compound, symmetry, system, theory, net spin on all the Hf atoms [electrons], net spin on all the Mg atoms [electrons], net spin on all the O atoms [electrons], net spin on all the W atoms [electrons]
monoclinic HfO2, "P21/c, no. 14", "complex of magnesium at the hafnium position and tungsten at the hafnium position, charge -2, spin 1, about C1 symmetry", PBEsol on HSE06 geometries, 0.14, 0.00, 0.50, 1.35